DFT results

Crystal; Space group; System; Theory; Remark; Result
hydroxylated (101) face of α-cristobalite SiO₂ with 4.9 OH nm⁻² present as single silanols; -; "band of the Si-O stretch of OH bonded to Si (mixed with the bend of OH bonded to Si; the lower in wavenumber of 2 such; one mode per cell) at the reacting site after the step O-HfCl2(OH)* + H2O → O-HfCl(OH)2* + HCl (earlier: HfCl4 binds at O-H and loses Cl as HCl, then H2O replaces the grafted group's Cl with OH, releasing HCl), 1.6 nm² per periodic cell"; r²SCAN+rVV10; "not checked against measurements; the product may have lower forms"; IR intensity per cell with the field normal to the surface 54 km/mol
S/NiSi(010) (coverage 10.6 atoms nm⁻², clean starting surface, Pnma cell with b shortest); -; 1.13 nm² slab cell; r²SCAN+rVV10; "a rebuilt layer, which a real surface needn't reach; the starting surface has a lower form"; "surface work function 5.49 eV; work function change relative to the unmodified surface 0.71 eV"
H-terminated Ge(100)-(2×1) (one H per dimer atom); -; "surface Ge atom (bonded to 3 Ge, and to Cl of the adsorbate; 0.1 Å below the adsorbate-free surface's top heavy atom) beside the adsorbed product of the step Ge-H* + BCl3 → Ge-Cl* + BHCl2, adsorbed at a surface density of 0.78 × 10¹⁴ per cm²"; r²SCAN ΔSCF on r²SCAN+rVV10 geometries; "a 3p hole stands in for the 3d one; the product may have lower forms"; "Ge 3d5/2 BE (vs. E_vac of the adsorbate-free surface, one-point calibration to experiment) 34.25 eV; Ge 3d5/2 core-level shift with respect to the substrate line 0.59 eV; Ge 3d5/2 CLS in the initial-state approximation, relative to the substrate peak 0.39 eV; Ge 3d5/2 XPS shift due to final-state effects, measured from the substrate's own peak 0.20 eV"
bare Mo(110) surface; -; "N atom (bonded to 2 C and Ta, and to Mo of the surface; one of 2 alike) of intact adsorbed Ta(NtBu)(NEt2)3, adsorbed at a surface density of 0.65 × 10¹⁴ per cm²"; r²SCAN+rVV10; -; "shortest N-C bond distance 1.47 Å; largest bond length d(N–C) 1.48 Å; bonded N–Ta distance 2.33 Å; adsorbate–surface N–Mo bond length 2.21 Å; vertical offset Δz from the highest non-H atom of the pre-adsorption surface 2.4 Å"
hydroxylated α-Al₂O₃(11̄02) surface with 4.1 terminal and 4.1 bridging OH groups per nm²; -; "surface O atom (bonded to H and Al, and to Si of the adsorbate; donating an H bond to Cl; 0.2 Å above the adsorbate-free surface's top heavy atom) beside reacted SiCl4 (split into Cl3Si (on O) and Cl (on Al)), adsorbed at a surface density of 0.82 × 10¹⁴ per cm²"; r²SCAN+rVV10; other products may be lower; "bonded O–H distance 1.07 Å; bonded O–Al distance 1.96 Å; interatomic distance of the O-Si bond (substrate to adsorbate) 1.63 Å; H···acceptor distance of the hydrogen bond donated to Cl 1.73 Å"
exchange reaction MoF₅(g) + SiH(CH₃)₃(g) → MoHF₄(g) + SiF(CH₃)₃(g); -; -; ωB97M-V//ωB97X-D3(BJ) (ωB97X-V for some structures); not checked against measurements; enthalpy of the doublet transition state relative to the separated reactants at 298 K 6.0 kJ mol⁻¹
gas-phase adduct of RuCl₂(CO)₂ with SiH₂Cl₂ preceding oxidative addition to form RuH(SiHCl₂)Cl₂(CO)₂; -; spin multiplicity 1; r²SCAN-D4//ωB97X-D3(BJ); not checked against measurements; enthalpy minus the summed enthalpies of the isolated reactants, all at 298 K -51.9 kJ mol⁻¹
ruthenium oxide; P4₂/mnm, tetragonal; interstitial fluorine atom (Fᵢ), another low-lying configuration, fluorine surrounded by 1 ruthenium and 6 oxygen atoms, 1.47 Å from the nearest oxygen position in the pristine host; DFT-r2SCAN; run without spin, though r2SCAN would give the crystal moments; "minimum F-Ru distance 1.91 Å; minimum F-O distance 2.11 Å"
near-surface N out-diffusion in Ru(101̄1); -; N areal density 1.5 nm⁻², from the energetically preferred site 2.15–4.3 Å below the surface to that in the top 2.15 Å; rev-vdW-DF2 + harmonic transition-state theory; this method missed its lab check; "log₁₀[k(200 °C)/s⁻¹] 0.0; log₁₀[k(300 °C)/s⁻¹] 2.2; log₁₀[k(400 °C)/s⁻¹] 3.8"
the reaction Ir(CH2CHCHCH2)(Cp)* → Ir(Cp)* + CH2CHCHCH2* on Ir(111) precovered with 7.4 O per nm²; -; 1.61 nm² cell; rev-vdW-DF2; DFT didn't follow the whole path; "dTS(Ir-C), breaking bond 2.17 Å; magnitude of the TS imaginary frequency with the slab atoms held fixed 148 1/cm; net atomic Bader charges summed over the adsorbate in the transition state 1.26 e; zero-point energy contribution to the forward activation barrier 0.03 eV"
zinc-blende GaAs; F-43m; As on Ga's site next to interstitial H, charge 0, spin 1/2, about C3v symmetry, nucleus: Ga with 4 As at 2.44 to 2.46 Å and 1 H at 2.62 Å, 2.46 Å from the atom with the most spin, mean of 3 alike; r²SCAN on HSE06 geometries; this charge is never the stable one; Voronoi spin population of the atom 0.002 electrons
the third transition state in the aqueous cleavage of the Si-O bond of SiF3-OAl(OH)2(H2O) (a cluster model of a silicate of Al) by F⁻; -; "3 further explicit waters, etchant at 1 mol/L, associative path; at this point: Si-O forms"; B3LYP-D4/C-PCM; -; "length of the Si–O bond to the leaving group 1.720 Å; imaginary frequency (absolute value) 81 1/cm; Si-O distance (forming bond) 3.036 Å; bond angle between the attacking and departing groups 73 deg"
Zn₂SnO₄ (P₄₁₂₂) with Ce at 1.5×10²¹ cm⁻³ on 6.25% of Zn sites; -; neutral dopants periodically arranged on sites of symmetry 2 with 4-fold oxygen coordination, undoped lattice constants from r2SCAN, SOC omitted; TASK on r²SCAN geometries; the same calculation in HSE06 missed its lab check; "rigid-band optical mass m*_opt along c of the undoped crystal at matched electron density 0.482 m_e; m_opt,⊥c (undoped host, RBA, matched electron concentration) 0.489 m_e"
glassy AlF₃; -; ligand transfer F* + BCl3 → Cl* + BFCl2, which hands Cl to a top Al atom (originally bonded to 5 F), 1.39 nm² slab cell; r²SCAN+rVV10; one site of one small amorphous model; r(Cl–Al) for the newly formed bond, product 2.08 Å
Ta(NMe2)5 adsorbed on fluorinated wurtzite ZnO(10-10), with 11.9 F per nm²; -; associative (non-dissociative) adsorption at 0.50 nm⁻²; r²SCAN+rVV10; "not checked against measurements; the gap nearly closes, so it's sensitive to the cell and method; the surface is metastable, as it has a lower form; a bond of the surface opens"; adsorption energy (negative if bound) -2.24 eV
hafnium orthosilicate; I4₁/amd, tetragonal; phosphorus at the silicon position complexed with titanium at the hafnium position (P_Si–Ti_Hf), charge -1, spin 1, about Cs symmetry, nucleus: Si with 4 O at 1.60 to 1.63 Å, 3.51 Å from the atom with the most spin; r²SCAN on HSE06 geometries; the isotropic part lacks core polarization; "²⁹Si isotropic hf coupling (Axx + Ayy + Azz)/3 -5.33 MHz; ²⁹Si dipolar hyperfine coupling T (A∥ = a_iso + 2T) -0.33 MHz"
added Au atom in a-Si₃N₄; -; in charge state +1, mean value across supercells; DFT-r2SCAN; a learned potential made the glass; "QTAIM charge of Au at the transition state of migration 0.12 e; M_tot at the migration TS 0.0 Bohr magnetons; shortest interatomic distance to Au at the migration transition state 2.16 Å; deformation energy of the glass at the diffusion transition state 1.71 eV"
antimonselite (antimony(III) selenide); -; magnesium at the antimony position (Mg_Sb), 4c Wyckoff site, 6 Se neighbors at an average of 2.95 Å, chemical potentials referenced to the elemental phases (Δμi = 0); rev-vdW-DF2 with HSE06 band edges; not checked against measurements; "defect formation energy with EF halfway between the VBM and CBM -1.52 eV; q minimizing the formation energy E_f(q) at EF = Eg/2 above the VBM -1 e"
ZrSiO4; I41/amd; vacancy of Zr next to interstitial H, charge -1; DFT-r2SCAN; such values missed their lab check, which had only other elements; "defect-induced change in the 3d binding energy of one zirconium atom 3.3 Å from the center of the defect (initial-state model, relative to the perfect crystal) -0.51 eV; defect-induced change in the 3d binding energy of one zirconium atom 3.8 Å from the center of the defect (initial-state model, relative to the perfect crystal) -0.54 eV"
the reaction CH3NH2* → CH3* + NH2* on Mo/Si-terminated tetragonal MoSi2(110); -; -; rev-vdW-DF2; this method missed its lab check; "activation barrier relative to the adsorbed reactant 2.27 eV; transition-state energy referenced to the vapour-phase reactant 0.90 eV"
interstitial F at the coincidence interface of Al3Sc(111) with Si-terminated 3C-SiC(111); -; 1.16 nm² of interface per solute atom, surface cell ratio 4:13, relative rotation 13.9°, residual SiC strain 4.1% / 4.1%; RPBE; "not checked against measurements; an idealized interface, with no sites tried inside the SiC"; segregation energy at the most stable site, relative to an interstitial site in bulk Al₃Sc (negative = favourable) -0.92 eV
an N vacancy near the interface of Si3N4 on GaN(1-100); -; 5.2 Å into the amorphous Si3N4 from interface 2, at a site bonded to 3 Si; DFT-r2SCAN; "one site in one model; shallow levels aren't counted; its rebonding leaves an atom further out short of a bond"; "lowest-energy charge state with the Fermi level at the GaN valence band edge 3 e; q (EF at GaN CBM) 1 e"
cyclo[CCH(O)CH2CH2CCHCHCH] adsorbed on Rh(100); -; -; RPBE//rev-vdW-DF2; the same calculation in rev-vdW-DF2 missed its lab check; formation energy relative to H₂O(g), CH₄(g) and H₂(g) 10.19 eV
aluminum nitride; -; zinc at the aluminum position complexed with a nitrogen vacancy (Zn_Al–V_N), charge +1, spin 1/2, about Cs symmetry, nucleus: Al with 3 N at 1.82 to 1.83 Å, 3.53 Å from the atom with the most spin; r²SCAN on HSE06 geometries; -; "quadrupole coupling constant CQ(²⁷Al) 27.0 MHz; Voronoi spin population of the atom 0.107 electrons"
diffusion of the Si vacancy along the coincidence interface of tetragonal MoSi2(110) with two sheets of graphene; -; supercell with 4:13 surface unit cells, rotation angle 13.9°, in-plane strains in graphene of 2.1% and 1.8%; RPBE+D4; "the same calculation in r2SCAN missed its lab check; an idealized interface"; migration barrier in the easiest direction minus the bulk's, plus the segregation energy -1.73 eV
nitrogen-on-oxygen substitutional defect in amorphous indium-gallium-zinc oxide (In:Ga:Zn molar ratio of 3:1:2); -; originally fourfold-coordinated O site, 1.93 Å to Zn, 2.17 Å to In, 2.22 Å to Zn, 2.26 Å to In; HSE06 (relaxed in HSE06); "a learned potential made the glass; not checked against measurements, and a related check on crystals missed; one site in one model; includes a lasting rearrangement of the glass"; "(+1/0) donor level below the conduction band 0.43 eV; (+1/−1) transition level above the valence band 1.65 eV; (+1/0) donor level above the valence band 1.65 eV"
Ni2Al3; P-3m1; Br migration by the interstitial mechanism, at rest Br takes a site of Ni and pushes that atom out, in the fastest direction, within the (001) plane, under 1 bar of Br2, as if the solution stayed dilute and no compound formed; r²SCAN+rVV10 + harmonic transition-state theory on rescaled r²SCAN geometries and vibrations; "not checked against measurements; the lowest interstitial has a host atom off its site, which may take a high barrier to reach; one saddle of the network is mostly a move of host atoms, with an assumed prefactor; reaching this path from the most stable site may cost more"; "log₁₀[Φ/(atoms m⁻¹ s⁻¹)] at 100 °C -39.3; log₁₀[Φ/(atoms m⁻¹ s⁻¹)] at 400 °C -14.0; log₁₀[Φ/(atoms m⁻¹ s⁻¹)] at 800 °C -2.2"
near-interface O_i at the GaN(0001)/Al₂SiO₅ interface; -; 0.0 Å into the amorphous Al2SiO5 from interface 2, the N face, (000-1), of GaN against Al2SiO5, bonded to 1 Al + 3 Ga at charge +2, bonded to 1 Ga + 2 Si at charge -2, Fermi level at the VBM of GaN, against O2 molecules; DFT-HSE06; "one site in one model; not checked against measurements"; "formation energy for a defect charge of 0 -0.20 eV; formation energy for a defect charge of -1 2.74 eV; formation energy for a defect charge of -2 5.02 eV"
amorphous Ga-Zn oxide (Ga:Zn = 2:1); -; "Ga atom (bonded to 4 O; 2.42 Å from the defect) at an O vacancy holding two H (charge +2; as one H on metal and a hydroxyl; the missing O was bonded to 2 Ga and 2 Zn; nearest metals Ga at 1.9 Å, Zn at 1.9 Å, Ga at 2.4 Å, Zn at 2.5 Å and Zn at 3.3 Å)"; HSE06 on r²SCAN geometries; "such values missed their lab check; a learned potential made the glass"; ⁷¹Ga quadrupole coupling constant (C_Q) 23.2 MHz
Ge–Si bond oxidation in GeH(SiH₃)₂-SiH₃ (SiGe model cluster) by aqueous ClO⁻; -; 3 extra explicit H2O, [etchant] = 1 M, multistep oxidation pathway; ωB97M-V/SMD//B3LYP-D4; this method missed its lab check; "ΔGRC relative to isolated reactants (T = 25 °C) 36.8 kJ mol⁻¹; first transition-state free energy referenced to the reactants at infinite separation (silicon–oxygen bond formation, 25 °C) 41.5 kJ mol⁻¹; Gibbs free energy of the intermediate (bond intact) relative to the separated reactants at 25 °C 38.4 kJ mol⁻¹; Gibbs energy of the second transition state relative to the separated reactants (Ge-O forms, Ge-Si breaks and O-Cl breaks, 25 °C) 51.5 kJ/mol; Gibbs free energy of the product complex relative to the separated reactants at 25 °C -373.5 kJ mol⁻¹"
amorphous In-Ga-Zn oxide (In:Ga:Zn = 1:4:1); -; O atom (bonded to 3 Ga at 1.85 to 1.86 Å), defect-free, quenched sample 6; LAK on r²SCAN geometries; "such values missed their lab check; a learned potential made the glass"; oxygen-17 quadrupolar coupling C_Q 4.67 MHz
aqueous reaction in which water splits the Si-O bond of the Ti-silicate cluster SiF₃-OTi(OH)₃; -; model with 3 extra explicit waters, reacting associatively in pure water; ωB97M-V/SMD//B3LYP-D4; "this method missed its lab check; includes the metal's uptake of water; the metal may hold too few waters; forms with a further bridge, which can be much lower, were left out"; "electronic energy of the entrance-channel complex relative to the separated-reactant asymptote -63.0 kJ mol⁻¹; electronic energy ΔE of transition state 1 (hydrogen transfer and Si–O bond formation) referenced to the free reactants -40.3 kJ mol⁻¹; relative electronic energy of the first intermediate (adduct, separated reactants = 0) -89.8 kJ mol⁻¹; TS2 electronic energy (H transfer, vs. free reactants) -25.0 kJ mol⁻¹; ΔE_elec of INT2 (adduct) vs. separated reactants -58.5 kJ mol⁻¹; electronic energy change from the isolated reactants to the product complex -78.9 kJ mol⁻¹"